crystal & symmetry & theory & remark & result \\
\hline
NaSrBr3 & R-3 & r²SCAN+rVV10 & - & net spin moment 0.0 Bohr magnetons per atom \\
MgInGaTe$_4$ & No. 82 & r²SCAN+rVV10 & - & net spin moment 0.0 Bohr magnetons per atom \\
Y4Ni3Sn4 & R3 & r2SCAN & - & net spin moment 0.0 Bohr magnetons per atom \\
Ba$_2$CeMnO$_5$ & No. 62 & HSE06 & - & average volume per atom 17 A^3/atom \\
Nb$_3$Ni$_3$C & No. 227 & PBEsol & - & net spin moment 0.0 Bohr magnetons per atom \\
BaLa$_2$O$_4$ & No. 227 & HSE06 & - & average volume per atom 20 A^3/atom \\
Fe$_{11}$O$_{12}$ & No. 2 & HSE06 fit to orders, Monte Carlo & classical, and 404 K with the quantum factor & antiferromagnetic ordering temperature T_N by HSE06 total-energy mapping 275 K \\
Cu$_2$Au$_5$ & No. 15 & r2SCAN & - & volumetric mass density 16.50 g cm⁻³; ΔE vs. competing phases 29 meV per atom; atomisation energy per atom 3.57 eV/atom; Fermi-level density of states 0.29 per eV per atom \\